First-principles data

According to DFT (r2SCAN), a (010) film of TaNb3Ru4 (about 12 Å thick (on the ordered crystal's own axes)) has a computed Eg of 0.0 eV.
At the DFT (r2SCAN) level, TiHf2C3 (P-3m1, #164) shows a computed Eg of 0.0 eV.